Simulation summary

r2SCAN run on Mn2Ni3IrGa2 intermetallic in P-4m2 finished: Mn spin moment magnitude (with SOC) = 3.65 μ_B, Ir spin moment magnitude (with SOC) = 0.35 μ_B, net spin magnetic moment including spin–orbit interaction = 9.47 μB per formula unit
r2SCAN run on Al3Cu2NiZr2Hf in Amm2 finished: DOS at EF with SOC = 0.45 per eV per atom, cohesive energy with SOC = 5.04 eV atom⁻¹
r2SCAN run on NiRu2Ga3 intermetallic in P4/mmm finished: unscreened Drude plasma energy = 5.28 eV, minimum Drude plasma frequency over polarization directions = 3.85 eV, energy of the lowest plasmon mode = 20.27 eV, solar absorptance of an opaque sample = 44 %, visible light transmission (VLT) through a 10 nm film = 31 %, spectral extent of optical hyperbolicity = 0.00 eV
r2SCAN run on strontium magnesium iron hydride SrMg2FeH8 in P-3m1 finished: absolute value of the nuclear quadrupole coupling constant of magnesium = 1.99 MHz, highest NQR transition frequency for Mg = 0.596 MHz, zz component of the Fe electric-field-gradient tensor in its principal axis system = 0.33 ×10²¹ V/m², iron electric field gradient (EFG) asymmetry parameter = 0.00
r2SCAN run on BiCaSrSbO6 in P222, Mössbauer signal from 121Sb nuclei finished: δ(Sb) relative to InSb = 7.79 mm/s, Mössbauer quadrupole coupling of antimony = -0.36 mm/s, zz component of the Sb electric-field-gradient tensor in its principal axis system = 0.83 ×10²¹ V/m², antimony electric field gradient (EFG) asymmetry parameter = 0.64
r²SCAN+rVV10 run on NaHgSb in P63mc finished: average Bader volume per Na atom = 9.6 Å³, average Bader volume per Hg atom = 30.4 Å³, average Bader volume per Sb atom = 36.8 Å³
r2SCAN run on MoFe5Pt6 in Immm finished: magnetic moment = 1.3 μ_B/atom
r²SCAN+rVV10 run on NaCeBr4 in C2/m finished: ΔEf = -2.0 eV atom⁻¹
r2SCAN run on Rb2U3O14Te2 in P-1 finished: effective electron mass at 2° to the a direction = 15 m_e
r²SCAN+rVV10 run on BeSeO4·4H2O in Cmce finished: average electron effective mass = 0.69 m_e
r2SCAN run on ordered Ta0.75Nb0.25C in Cmmm finished: elastic modulus c11 = 623 GPa, elastic modulus c12 = 133 GPa, elastic modulus c13 = 242 GPa, elastic modulus c22 = 731 GPa, elastic modulus c23 = 134 GPa, elastic modulus c33 = 624 GPa
r²SCAN+rVV10 run on NaRbPoCl6 in P312 finished: zz component of the Rb electric-field-gradient tensor in its principal axis system = -0.91 ×10²¹ V/m², rubidium electric field gradient (EFG) asymmetry parameter = 0.00, absolute value of the nuclear quadrupole coupling constant of rubidium = 2.93 MHz, highest NQR transition frequency for Rb = 1.46 MHz, zz component of the Na electric-field-gradient tensor in its principal axis system = 0.165 ×10²¹ V/m², sodium electric field gradient (EFG) asymmetry parameter = 0.00
r2SCAN run on holmium molybdenum carbide Ho2Mo2C3 in C2/m finished: shear elastic modulus = 86.1 GPa, E-modulus = 221 GPa, Poisson's ratio ν = 0.28, volumetric mass density = 9.04 g/cc, incompressibility K = 169 GPa, A^U = 0.24
r2SCAN run on ScTaAg intermetallic in P4/nmm finished: ΔEf = -0.1 eV atom⁻¹
r2SCAN run on HoTbCF2 in P3m1 finished: nearest-neighbour Ho–F distance = 2.36 Å, nearest-neighbour Tb–F distance = 2.39 Å, nearest-neighbour Ho–C distance = 2.51 Å
r2SCAN run on MgCuAl2 in Cmcm finished: unscreened Drude plasma energy = 6.53 eV, minimum Drude plasma frequency over polarization directions = 5.55 eV, energy of the lowest plasmon mode = 14.84 eV, plasmonic quality factor −ε1/ε2 at 633 nm = 0.20, solar absorptance of an opaque sample = 31 %, visible light transmission (VLT) through a 10 nm film = 13 %
r2SCAN run on Mg3Hf5 intermetallic in Pmm2 finished: ΔEf = 0.1 eV atom⁻¹
r2SCAN run on Ta4CrFe3 intermetallic in P4/mmm finished: elastic modulus c11 = 363 GPa, elastic modulus c12 = 146 GPa, elastic modulus c13 = 141 GPa, elastic modulus c33 = 334 GPa, elastic modulus c44 = 78.9 GPa, elastic modulus c66 = 78.0 GPa
r²SCAN+rVV10 run on NaEu(C2O4)(SO3)·3H2O in P-1 finished: magnetic moment = 0.3 μ_B/atom
r²SCAN+rVV10 run on BaSbF in P2_1/m finished: per-atom electron population of the occupied F(2p) states = 5.7, band center ε_2p − EF of occupied F states = -6.82 eV
r²SCAN+U+rVV10 run on potassium lead titanium bromide KPb2TiBr8 in P-1 finished: magnetic moment = 0.1 μ_B/atom
r2SCAN run on Co5Ni2Rh2 intermetallic in P-1 finished: orbital-resolved DOS at EF for Co 3d (eV⁻¹ per Co atom) = 0.87, orbital-resolved DOS at EF for Ni 3d (eV⁻¹ per Ni atom) = 0.73, orbital-resolved DOS at EF for Rh 4d (eV⁻¹ per Rh atom) = 0.66
r²SCAN+U run on Fe2O3H3Cl in C2/m finished: ΔEf = -1.3 eV atom⁻¹
r²SCAN+U run on strontium cobalt tungsten oxide Sr2CoWO6 in C2/m finished: effective mass of holes at 8° to the a-axis = 3.1 m_e, hole effective mass along the b axis = 4.1 m_e, hole effective mass mh* at 8° from the (001) normal = 22 m_e